DFT results

tetragonal Zr6Co4AgAu (space group I4/mmm)
functional: TM
remark: doubtful: it includes the strain energy of another functional's geometry
energy of mixing from Zr3Co2Au and Zr3Co2Ag in the P4/mmm structure: 16.24 meV/atom